Relaxed structures from a DFT study of Si on Y's site next to a vacancy of O in Y2O3 (Ia-3)

They can include metastable forms, forms that only their symmetry keeps from distorting, and reference structures, such as a clean host or a free molecule. Many lattices were held, and may come from another functional. Learned potentials proposed many of the starting structures, and made any amorphous part.

A supercell with the defect (47 O, 1 Si and 31 Y atoms, charge -1), relaxed in r2SCAN:
79
Lattice="0 10.6089 0 0 0 -10.6089 -10.6089 0 0" pbc="T T T"
Y -2.585 2.346 -10.583
Y -5.288 5.372 -10.585
O -9.096 6.664 -9.578
O -1.519 9.223 -9.582
O -3.793 3.959 -9.547
O -6.811 1.399 -9.442
O -9.544 3.768 -9.277
O -6.348 9.144 -9.28
O -1.028 1.445 -9.237
O -6.661 4.246 -9.152
O -1.359 6.327 -9.152
O -4.218 6.839 -9.23
O -3.935 1.091 -9.102
O -9.25 9.558 -9.086
Y -5.299 2.664 -8.251
Y -0.008 7.934 -8.297
Y -8.306 5.266 -7.991
Y -2.328 10.604 -7.952
Y -2.975 5.323 -7.95
Y -7.626 10.597 -7.935
Y -10.599 2.62 -7.634
Y -5.32 7.967 -7.634
O -9.237 1.029 -6.825
O -1.38 4.241 -6.807
O -6.674 6.314 -6.843
O -3.972 9.585 -6.777
O -4.255 3.825 -6.671
O -9.586 6.735 -6.722
O -1.103 9.092 -6.717
O -6.345 1.486 -6.598
O -1.55 1.374 -6.379
O -9.103 3.909 -6.375
O -6.802 9.197 -6.364
O -3.828 6.689 -6.349
Y -8.031 2.294 -5.273
Y -2.679 2.975 -5.3
Y -5.315 5.291 -5.298
Y -0.008 5.283 -5.311
Y -7.996 7.585 -5.328
Y -2.658 8.305 -5.302
Y -10.595 10.601 -5.273
Y -5.352 10.564 -5.279
O -9.306 9.055 -4.514
O -1.502 6.679 -4.293
O -3.89 1.369 -4.239
O -6.809 3.881 -4.228
O -9.771 1.7 -4.132
O -1.111 3.835 -3.923
O -6.345 6.792 -3.932
O -4.28 9.12 -3.91
O -3.959 4.257 -3.8
O -9.233 6.279 -3.807
O -1.423 9.574 -3.806
O -6.848 0.907 -3.655
Y -10.573 7.996 -3.03
Y -5.331 2.64 -2.9
Y -7.595 5.317 -2.657
Y -2.327 5.319 -2.668
Y -2.986 0.014 -2.645
Y -0.01 2.64 -2.412
Y -5.339 7.99 -2.316
Si -7.408 0.668 -2.041
O -6.818 9.72 -1.593
O -1.289 1.035 -1.505
O -9.171 4.131 -1.526
O -3.958 6.4 -1.519
O -4.101 1.555 -1.362
O -6.258 3.965 -1.369
O -1.085 6.742 -1.41
O -9.768 8.883 -1.205
O -1.47 3.927 -1.069
O -6.808 6.763 -1.053
O -3.871 9.268 -1.051
Y -7.804 2.955 -0.077
Y -5.324 0.137 -0.016
Y -10.577 5.286 -0.045
Y -2.641 7.62 -0.041
Y -8.024 8.328 -0.024
Y -0.03 10.492 -0.035

A supercell with the defect (47 O, 1 Si and 31 Y atoms, charge -1), relaxed in HSE06:
79
Lattice="0 10.6089 0 0 0 -10.6089 -10.6089 0 0" pbc="T T T"
Y -2.583 2.341 -10.585
Y -5.288 5.374 -10.587
O -9.098 6.662 -9.577
O -1.52 9.219 -9.579
O -3.795 3.959 -9.548
O -6.804 1.4 -9.443
O -9.545 3.768 -9.273
O -6.352 9.151 -9.276
O -1.032 1.442 -9.235
O -6.66 4.246 -9.156
O -1.362 6.33 -9.15
O -4.222 6.836 -9.23
O -3.934 1.091 -9.103
O -9.252 9.555 -9.088
Y -5.297 2.663 -8.255
Y -0.008 7.931 -8.298
Y -8.309 5.264 -7.991
Y -2.981 5.322 -7.95
Y -7.623 10.6 -7.938
Y -2.326 10.604 -7.95
Y -10.601 2.619 -7.63
Y -5.322 7.968 -7.631
O -9.236 1.034 -6.826
O -1.383 4.243 -6.803
O -6.675 6.318 -6.842
O -3.97 9.581 -6.773
O -4.255 3.825 -6.672
O -9.583 6.727 -6.725
O -1.106 9.091 -6.72
O -6.348 1.483 -6.601
O -1.552 1.374 -6.38
O -9.109 3.91 -6.375
O -3.831 6.687 -6.352
O -6.8 9.2 -6.364
Y -8.037 2.294 -5.274
Y -2.68 2.98 -5.301
Y -5.315 5.291 -5.298
Y -0.009 5.285 -5.311
Y -7.998 7.582 -5.331
Y -2.656 8.305 -5.303
Y -10.595 10.599 -5.274
Y -5.348 10.564 -5.283
O -9.321 9.039 -4.525
O -1.501 6.679 -4.286
O -3.895 1.37 -4.238
O -6.809 3.883 -4.227
O -9.777 1.699 -4.138
O -1.111 3.84 -3.924
O -6.346 6.79 -3.933
O -4.277 9.122 -3.913
O -3.956 4.258 -3.805
O -9.23 6.282 -3.811
O -1.425 9.572 -3.808
O -6.847 0.918 -3.652
Y -10.575 7.995 -3.032
Y -5.331 2.643 -2.898
Y -7.593 5.319 -2.661
Y -2.322 5.317 -2.666
Y -2.989 0.013 -2.648
Y -0.011 2.64 -2.418
Y -5.334 7.989 -2.316
Si -7.399 0.676 -2.037
O -6.816 9.729 -1.587
O -1.287 1.036 -1.504
O -9.172 4.128 -1.525
O -3.955 6.4 -1.515
O -4.094 1.554 -1.363
O -6.263 3.974 -1.37
O -1.087 6.732 -1.404
O -9.775 8.88 -1.202
O -1.467 3.924 -1.068
O -6.803 6.773 -1.057
O -3.871 9.267 -1.057
Y -7.795 2.962 -0.078
Y -5.324 0.141 -0.018
Y -10.579 5.281 -0.042
Y -2.641 7.614 -0.039
Y -8.029 8.332 -0.024
Y -0.04 10.48 -0.032

A supercell with the defect (47 O, 1 Si and 31 Y atoms, charge -1), relaxed in PBEsol:
79
Lattice="0 10.6089 0 0 0 -10.6089 -10.6089 0 0" pbc="T T T"
Y -2.586 2.339 -10.586
Y -5.29 5.37 -10.587
O -9.107 6.666 -9.577
O -1.515 9.218 -9.576
O -3.803 3.957 -9.546
O -6.797 1.399 -9.444
O -9.547 3.781 -9.269
O -6.354 9.15 -9.273
O -1.035 1.443 -9.234
O -6.666 4.243 -9.156
O -1.364 6.329 -9.152
O -4.221 6.829 -9.228
O -3.931 1.097 -9.108
O -9.252 9.552 -9.09
Y -5.296 2.663 -8.259
Y -0.011 7.933 -8.299
Y -2.324 -0.001 -7.95
Y -8.315 5.268 -7.991
Y -2.986 5.322 -7.95
Y -7.621 10.599 -7.938
Y -10.602 2.622 -7.629
Y -5.323 7.967 -7.628
O -9.235 1.037 -6.82
O -1.385 4.242 -6.799
O -6.678 6.317 -6.838
O -3.971 9.583 -6.772
O -4.255 3.829 -6.673
O -9.585 6.729 -6.724
O -1.109 9.099 -6.719
O -6.349 1.482 -6.602
O -1.545 1.379 -6.383
O -9.115 3.91 -6.375
O -3.835 6.69 -6.352
O -6.796 9.199 -6.364
Y -8.034 2.296 -5.275
Y -2.68 2.984 -5.302
Y -5.316 5.293 -5.298
Y -0.01 5.286 -5.312
Y -7.998 7.578 -5.33
Y -2.658 8.31 -5.304
Y -10.597 10.604 -5.275
Y -5.345 10.567 -5.284
O -9.325 9.041 -4.531
O -1.496 6.683 -4.286
O -3.886 1.372 -4.237
O -6.803 3.885 -4.225
O -9.763 1.693 -4.124
O -1.113 3.841 -3.923
O -6.348 6.787 -3.93
O -4.275 9.125 -3.911
O -3.956 4.26 -3.808
O -9.229 6.282 -3.814
O -1.423 9.573 -3.814
O -6.828 0.925 -3.658
Y -10.575 7.997 -3.037
Y -5.327 2.642 -2.906
Y -7.592 5.316 -2.659
Y -2.322 5.322 -2.667
Y -2.991 0.011 -2.647
Y -0.016 2.646 -2.412
Y -5.332 7.987 -2.312
Si -7.401 0.674 -2.033
O -6.801 9.711 -1.584
O -1.287 1.039 -1.5
O -9.175 4.126 -1.518
O -3.956 6.4 -1.51
O -4.1 1.546 -1.363
O -6.268 3.963 -1.369
O -1.09 6.74 -1.405
O -9.764 8.891 -1.208
O -1.471 3.928 -1.073
O -6.8 6.762 -1.054
O -3.865 9.263 -1.057
Y -7.802 2.967 -0.068
Y -5.321 0.137 -0.017
Y -10.583 5.285 -0.042
Y -2.643 7.612 -0.037
Y -8.026 8.331 -0.023
Y -0.042 10.481 -0.027

A supercell with the defect (47 O, 1 Si and 31 Y atoms, charge -1), relaxed in RPBE:
79
Lattice="0 10.6089 0 0 0 -10.6089 -10.6089 0 0" pbc="T T T"
Y -2.586 2.346 -10.583
Y -5.29 5.37 -10.584
O -3.79 3.96 -9.553
O -9.091 6.659 -9.585
O -1.516 9.232 -9.593
O -6.825 1.39 -9.447
O -9.553 3.756 -9.282
O -6.34 9.136 -9.283
O -1.023 1.458 -9.24
O -4.221 6.844 -9.234
O -3.94 1.085 -9.099
O -6.664 4.243 -9.148
O -1.356 6.323 -9.144
O -9.248 9.563 -9.08
Y -5.301 2.661 -8.252
Y -0.008 7.935 -8.3
Y -8.307 5.264 -7.993
Y -2.327 10.605 -7.955
Y -2.976 5.322 -7.95
Y -7.625 10.593 -7.933
Y -10.601 2.621 -7.633
Y -5.32 7.965 -7.636
O -6.672 6.308 -6.852
O -9.239 1.026 -6.829
O -1.379 4.246 -6.811
O -3.974 9.589 -6.784
O -4.26 3.815 -6.67
O -9.59 6.745 -6.718
O -1.097 9.085 -6.717
O -6.338 1.493 -6.595
O -1.556 1.369 -6.374
O -9.1 3.913 -6.371
O -6.806 9.198 -6.358
O -3.821 6.684 -6.344
Y -8.03 2.294 -5.274
Y -2.681 2.972 -5.299
Y -5.315 5.29 -5.297
Y -0.009 5.285 -5.309
Y -7.996 7.587 -5.324
Y -2.655 8.303 -5.303
Y -10.587 10.597 -5.268
Y -5.35 10.561 -5.279
O -9.279 9.072 -4.493
O -1.505 6.677 -4.294
O -3.882 1.363 -4.243
O -6.817 3.886 -4.234
O -9.759 1.686 -4.118
O -1.106 3.825 -3.924
O -6.341 6.799 -3.935
O -4.279 9.11 -3.913
O -3.963 4.26 -3.793
O -9.235 6.278 -3.798
O -1.415 9.576 -3.801
O -6.856 0.906 -3.659
Y -10.565 8.003 -3.026
Y -5.34 2.632 -2.902
Y -7.595 5.316 -2.658
Y -2.326 5.318 -2.667
Y -2.984 0.011 -2.645
Y -0.003 2.632 -2.41
Y -5.339 7.99 -2.315
Si -7.437 0.676 -2.032
O -6.829 9.712 -1.599
O -1.281 1.029 -1.513
O -9.175 4.128 -1.533
O -3.959 6.398 -1.525
O -4.106 1.56 -1.363
O -6.257 3.954 -1.366
O -1.077 6.752 -1.406
O -9.755 8.904 -1.213
O -1.479 3.93 -1.064
O -6.813 6.757 -1.049
O -3.865 9.271 -1.048
Y -7.811 2.944 -0.084
Y -5.332 0.139 -0.024
Y -10.579 5.282 -0.045
Y -2.639 7.623 -0.042
Y -8.021 8.327 -0.022
Y -0.014 10.505 -0.037
